DFT results

According to r2SCAN, hexagonal LaZn3PbSi (P63/mmc, No. 194) (remark: doubtful: the cell and its end members may not have kept one structure) has an energy relative to the composition-weighted average of LaZn3Si2 and LaZn3Pb2 in their P6/mmm forms of 72.25 meV/atom.